Calculated properties

crystal	symmetry	system	method	remark	result
WBr → W + Br (gas phase)	-	-	B2GP-PLYP-D3(BJ)//ωB97X-D3(BJ)	not checked against measurements; a ground state's spin is unsure	bond dissociation energy D_0 3.75 eV
Mo(110)-(2×1) with 0.5 ML of O in threefold hollow sites	-	S atom (in C4H9S; bonded to C, and to 3 Mo of the surface) of reacted BuSH (split into C4H9S (on Mo) and H (on Mo)), surface concentration Γ = 0.89 nm⁻²	r2SCAN+rVV10	other products may be lower	d_S-C 1.85 Å; shortest S–Mo bond length to the surface 2.37 Å; longest S–Mo(surf) bond length 2.47 Å; z − z(top heavy atom of the adsorbate-free surface) 0.7 Å
a-Al₂O₃ (7.2 OH/nm²)	-	surface O atom (bonded to H and 2 Al; 2.4 Å below the surface's top heavy atom; one of 3 alike)	r2SCAN ΔSCF on r2SCAN+rVV10 geometries	one small patch, and a learned potential made the glass; the surface is metastable, as it has a lower form	vacuum-referenced O 1s core-level binding energy calibrated against one experimental peak 537.54 eV; XPS chemical shift of O 1s from the substrate component 1.50 eV; O 1s XPS shift due to initial-state effects, measured from the substrate's own peak 0.94 eV; relaxation contribution to the O 1s chemical shift with respect to the substrate peak 0.56 eV
reaction Cu(iPr-amd)* + H* → Cu* + HiPr-amd* on Cu(111)	-	HiPr-amd: N,N'-diisopropylacetamidine, iPr-amd: N,N'-diisopropylacetamidinate	rev-vdW-DF2	this method puts whole depositions too far uphill	ΔE_rxn (species adsorbed separately) -0.01 eV
Sc3Rh5B2	P4/mbm	r2SCAN structure	HSE06 hybrid DFT	-	⟨v_F⟩ 5.41 ×10⁵ m/s
non-crystalline Rh₂Si	-	quenched from the melt, no thermal motion	LDA + Kubo-Greenwood on PBEsol geometries	the same calculation in r2SCAN missed its lab check on glasses; a learned potential made the glass	ρ_res 142 μΩ-cm
chlorine at the coincidence-lattice interface between the (001) faces of Mo and TiN	-	on the most strongly compressed Mo site, 0.79 nm²/solute, 8:9 matched surface cells, rotated 45°, TiN strained by -0.7%/-0.7%	r2SCAN meta-GGA	not checked against measurements; an idealized interface, with no sites tried inside the TiN	dopant or impurity segregation energy, bulk Mo substitutional site as zero (negative if trapped) -2.48 eV
N adatom on Ir(111) precovered with 3.9 NH per nm²	-	periodic surface cell of 1.03 square nanometres	rev-vdW-DF2	this method missed its lab check on clean surfaces; the layer rearranges into a lower form than its reference; the search may have missed a lower arrangement of the layer	reaction energy of formation from gaseous NH₃ and gaseous H₂ 0.76 eV; change in E_ads with respect to the pristine surface (positive = less strongly bound) 0.27 eV
aminated monoclinic HfO2(001), with 3.8 bridging NH2 and 3.8 bridging OH per nm²	-	recoil ejection of OH from the surface, recoil group: whole OH, direction: outward normal, O-Hf bonds to surface: 2, depth of group's O below highest atom: 1.69 Å, cell: 1.06 nm², temperature: 0 K	r2SCAN molecular dynamics	not checked against measurements	estimated residual outward kinetic energy of OH after escape, for a recoil energy of 8.422 eV 0.30 eV; estimated residual outward kinetic energy of OH after escape, for a recoil energy of 9.66 eV 1.82 eV
SiBr4 adsorbed on Si-terminated Mo5Si3(110)	-	-	rev-vdW-DF2	-	longest intra-adsorbate Br-Si bond length 2.22 Å
the reaction Ru(CH3)(CO)* → Ru(CH3)* + CO* on Ru(0001)	-	-	rev-vdW-DF2	-	Ru-C separation at the saddle point for the dissociating bond 2.96 Å; rigid-slab imaginary frequency at the first-order saddle point, given as a positive number 71 1/cm; net adsorbate charge at the transition state from Bader analysis -0.29 e; E_ZPE(TS) − E_ZPE(IS) -0.02 eV
zinc-blende GeSi	-	F at an interstitial site (Fᵢ), ordered host, 1×10²⁰ defects per cm³ in charge state -1, excluding free-carrier scattering	PBEsol (partly with r2SCAN force constants) + T-matrix and Boltzmann transport	the same calculation in r2SCAN missed its lab check on dopants that give free carriers; the real, disordered material conducts heat much less well	phonon thermal conductivity at room temperature including only the defect's force-constant perturbation and not its mass 77.6 W/(m K)
PtSi	Pnma	free-standing 0.76 nm diameter [001] nanowire, 18 atoms per repeat, as Pt9Si9	PBEsol on rescaled r2SCAN geometries	this method missed its lab check on elements' work functions; partly reconstructed from the ideal cut; counted from a Fermi level inside its gap	electron work function 4.71 eV
the gas-phase dissociation CH2F2⁺ → CHF2⁺ + H	-	-	ωB97M-V//ωB97X-D3(BJ)	not checked against measurements	0 K dissociation energy 0.49 eV
P in place of Si at the (131) twin boundary in C54-phase TiSi₂	-	1.37 solute atoms per nm², with a the shortest axis and c the longest	DFT (PBEsol)	not checked against measurements	segregation energy relative to the equivalent site in bulk TiSi₂ (negative if bound), most stable site -0.08 eV
amorphous indium gallium zinc oxide with an atomic ratio of In:Ga:Zn = 3:2:1	-	O atom (bonded to 3 In and 1 Ga; 2.96 Å from the defect) at an O vacancy (charge +2; the missing O was bonded to 3 In and 1 Ga; nearest metals In at 2.1 Å, In at 2.5 Å, In at 2.5 Å, Ga at 2.8 Å and Ga at 3.7 Å)	HSE06 on r2SCAN geometries	such values missed their lab check; a learned potential made the glass	¹⁷O quadrupolar coupling constant C_Q 2.75 MHz
buckled-dimer p(2×2) phase of the clean (100) face of germanium	-	GeCl4 adsorbed, 1.28 nm² periodic slab model	transition-state theory on rev-vdW-DF2//r2SCAN+rVV10	this method missed its lab check on desorption	activation energy for molecular desorption from the Arrhenius equation at 250 °C 0.31 eV; log10 of the molecular desorption rate constant in s⁻¹ at 150 °C 12.0; log10 of the molecular desorption rate constant in s⁻¹ at 250 °C 12.7
silanol-terminated SiO₂ (α-cristobalite, (101) face) with 4.9 single ≡Si–OH sites per nm²	-	intact adsorbed Al(NMe2)3, surface concentration Γ = 0.61 nm⁻²	r2SCAN on r2SCAN+rVV10 geometries	at best metastable, as a reacted form is lower	vacuum level with the adsorbate relative to that of the adsorbate-free surface -0.43 eV
fluorinated monoclinic ZrO2(-111), with 18.0 F per nm²	-	reaction Zr(HCOO)* + 3 F* → Zr vacancy + ZrF3(HCOO)(g) at a top Zr atom (originally bonded to already come out onto the surface, 6.4 Å from its site, and has 6 F), in a rebuilt form of the surface, 1.33 nm² cell	ωB97M-V//r2SCAN+rVV10	not checked against measurements; includes a rearrangement of the surface; the surface has many rebuilt forms, and lower ones may exist; the surface is metastable, as it has a lower form	etch product desorption energy 3.23 eV
gas-phase dissociative electron attachment e⁻ + AlEtCl2 → AlEtCl + Cl⁻	-	-	ωB97M-V//ωB97X-D3(BJ)	not checked against measurements	reaction threshold energy from thermochemistry at 0 K 1.58 eV
bare W(110)	-	reaction MoCl5 → MoCl4* + Cl* at a full inhibitor layer of 1,3-dimethylimidazol-2-ylidene (bound by IMe → C5H7N2* + ½ H2; 3.4 per nm²), less one molecule per cell,, 1.48 nm² cell, gas at 10 Pa	transition-state theory on rev-vdW-DF2//r2SCAN+rVV10	not checked against measurements; an unconfirmed saddle; with estimated vibrations	base-10 logarithm of the per-site net rate in s⁻¹ at 250 °C, assuming no competing reactions 4.1; base-10 logarithm of the per-site net rate in s⁻¹ at 400 °C, assuming no competing reactions 4.1; base-10 logarithm of the per-site net rate in s⁻¹ at 550 °C, assuming no competing reactions 4.0
free-standing (101)-cut membrane of rutile-structured SnO₂ (P42/mnm) comprising 6 cationic layers	-	1 O_ads (peroxide)/27 Å² on each face	one-shot HSE06 on r2SCAN+rVV10 orbitals and geometries	not checked against measurements; a one-shot gap may be too wide; the k-mesh can miss a band edge	EA (average of both surfaces) 6.44 eV; calculated band gap E_g (counting any surface states) 2.12 eV
atomic Si adsorbed on Si-terminated tetragonal MoSi2(112) precovered with 14.5 O per nm²	-	periodic surface cell of 1.24 square nanometres	RPBE//rev-vdW-DF2	the same calculation in rev-vdW-DF2 missed its lab check on clean surfaces; the surface itself rearranges; the layer rearranges into a higher form than its reference, and a lower one may exist; the layer has a lower arrangement that the search missed; may include a further rebuilding of the surface	reaction energy of formation from gaseous SiH₄ and gaseous H₂ 2.33 eV; change in E_ads with respect to the pristine surface (positive = less strongly bound) 2.31 eV
dissociative ionization of gaseous WO₂F into WO₂ + F⁺ + 2 e⁻ by electron impact	-	-	ωB97M-V//ωB97X-D3(BJ)	not checked against measurements; spin-contaminated	reaction threshold energy from thermochemistry at 0 K 23.68 eV
gaseous CaH	-	name: calcium monohydride	ωB97M-V//ωB97X-D3(BJ)	-	Ca 4s character of the added electron's orbital in the geometry-optimised anion 67 %; H 1s character of the added electron's orbital in the geometry-optimised anion 14 %; excess-electron orbital weight outside the occupied free-atom shells (relaxed anion) 19 %; r_rms (added-electron orbital, anion at its optimized geometry) 2.9 Å
polar orthorhombic ZrO₂ with Si substituting for 6.25% of the cations	-	(111) film, equibiaxial strain -2%, one SQS realization, cell contents Zr₃₀Si₂O₆₄	HSE06 on r2SCAN+rVV10 geometries	not checked against measurements; the polar phase is strongly distorted	calculated band gap E_g (counting any defect levels) 5.51 eV
β-Si₃N₄	-	vanadium-on-Si substitution, charge-state-specific ground-state geometry	HSE06 hybrid DFT	the supercell may bias an open shell's anisotropy; not checked against measurements	lowest principal elastic dipole moment at charge 0 (positive sign: defect expands the lattice) 6.7 eV; intermediate eigenvalue of the elastic dipole tensor in charge state 0 (positive for lattice expansion) 8.9 eV; largest principal value of the elastic dipole tensor in charge state 0 (positive for lattice expansion) 11.9 eV
Si3Ge (P-4m2) with As on 6.25% of the Ge sites (7.5×10²⁰ cm⁻³)	-	ordered alloy, periodic array of neutral dopants, at the undoped r2SCAN lattice	r2SCAN meta-GGA	not checked against measurements	change in Fermi level penetration into the conduction band caused by the spin–orbit interaction (undoped host, rigid-band model, matched electron concentration) 0.000 eV
amorphous indium gallium zinc oxide with an atomic ratio of In:Ga:Zn = 4:1:1	-	In atom (with a share of the trapped electrons; neighbours O at 2.13, 2.16, 2.18 and 2.23 Å; nearest metal Zn at 3.03 Å; 1.96 Å from the defect) at an O vacancy (charge 0; the missing O was bonded to 3 In and 1 Zn; nearest metals Zn at 1.9 Å, In at 2.0 Å, In at 2.1 Å, In at 2.3 Å and In at 3.7 Å)	LAK on r2SCAN geometries	such values missed their lab check, which had only other elements; a learned potential made the glass; it may ionize in a larger cell	¹¹⁵In quadrupolar coupling constant C_Q 215 MHz; electric field gradient asymmetry parameter 0.67
gas-phase dissociation SiEt(NMe2) → SiEt + NMe2	-	-	ωB97M-V//ωB97X-D3(BJ)	not checked against measurements	bond dissociation energy D_0 4.04 eV
AlN (wurtzite), Zn content 37.5% and Mo content 12.5% of cation sites	-	no applied stress, one SQS realization with cell contents Al₂₄Zn₁₈Mo₆N₄₈, uniformly poled (one domain)	HSE06 hybrid DFT	not checked against measurements; the gap is narrow, which makes responses unsure; only r2SCAN+rVV10 found the lowest electronic state; an electronic state is unsure	piezoelectric modulus e33 2.00 C m⁻²; piezoelectric modulus e31 -0.14 C m⁻²; piezoelectric modulus e15 -0.16 C m⁻²; e31,f -0.94 C m⁻²
MoNi₃	Pmmn, no. 59	a < b setting	RPBE + Boltzmann transport	the same calculation in r2SCAN missed its lab check	electron-phonon resistivity at 673 K along [100] 122 μΩ-cm; b-axis phonon-limited resistivity at 673 K 26.5 μΩ-cm; electron-phonon resistivity at 673 K along [001] 161 μΩ-cm; phonon-limited electrical resistivity at 673 K, averaged over directions 57.5 μΩ-cm